{"compound": "SrHfO3", "space_group": "Cmcm, no. 63", "system": "+2% biaxial strain in the (001) plane, other dimensions held", "method": "r2SCAN meta-GGA", "static dielectric constant": 49, "observed": "unstrained SrHfO3 (Pnma): static permittivity 31 (ceramic, at 1 MHz)"}
{"compound": "TiNb2Ir9", "space_group": "P-3m1, no. 164", "method": "MS1", "remark": "doubtful: it includes the strain energy of another functional's geometry", "formation energy [eV/atom]": -0.7}
{"compound": "rhombohedral graphite (C)", "system": "+2% uniaxial strain along [11-20]", "method": "GFN1-xTB (tight binding)", "remark": "without LO-TO splitting", "highest zone-center phonon [cm-1]": 1468, "observed": "unstrained C (diamond, Fd-3m): highest zone-centre phonon 1331 cm⁻¹ (Raman)"}
{"compound": "CuAl4", "space_group": "R-3m, no. 166", "method": "DFT (PBEsol)", "lowest optical phonon at the zone centre (negative if imaginary) [cm⁻¹]": 89.96, "resistivity from phonons at 300 K (in the basal plane) [μΩ cm]": 5.141, "resistivity from phonons at 300 K (along c) [μΩ cm]": 6.079, "electron-phonon coupling constant λ": 0.409, "electrons' mean free path at 300 K [nm]": 15.84}
{"compound": "Sc2MoGa5", "space_group": "I4mm, no. 107", "method": "r2SCAN+rVV10", "formation energy [eV/atom]": -0.5}
{"compound": "AgNi2In", "space_group": "P63/mmc, no. 194", "method": "OFR2", "remark": "doubtful: the average over energy may be far from the value at the Fermi level itself, and can even change the other way", "density of states within about 0.2 eV of the Fermi level [states/eV per atom]": 0.648}
{"compound": "MgCdO2", "space_group": "R-3m, no. 166", "system": "+2.4% biaxial strain in the (0001) plane", "method": "PBEsol+D3(BJ)", "calculated smallest direct gap [eV]": 1.875}
{"compound": "SiO2", "space_group": "P21/c", "system": "-0.8% biaxial strain in the (001) plane", "method": "Vashishta (force field)", "mean in-plane stress, positive in tension [GPa]": -0.551}